DFT results

m-hafnium(IV) oxide, substitutional nitrogen impurity at the oxygen site neighboring copper at an interstitial site (N_O–Cuᵢ), charge -1, spin 1/2, on the O site with 4 Hf at a mean 2.20 Å, about C1 symmetry, nucleus: Hf with 7 O at 2.07 to 2.29 Å and 1 Cu at 2.68 Å, 2.68 Å from the atom with the most spin / PBEsol on HSE06 geometries (remark: hardly checked against measurements for such a metal; this charge is never the stable one; the orbital term is left out, and may be large; the isotropic part lacks core polarization) / A_iso(¹⁷⁷Hf) 34.0 MHz / dipolar ¹⁷⁷Hf hyperfine coupling constant T (A∥ = a_iso + 2T) 7.69 MHz